Calculated properties

Crystal  Space group  Case  Method  Remark  Calculated energy band gap [eV]
trigonal Nb2SrBa3O9  P-3m1, no. 164  -1.5% biaxial strain in the (10-10) plane  HLE17  -  3.3
hexagonal Cu2Mo  P6/mmm, no. 191  -  HSE06  -  0.0
tetragonal Au2VZr5  P-4m2, no. 115  -  HSE06  not the ground state  0.0
cubic BiCuAg  F-43m, no. 216  -  HSE06  -  0.0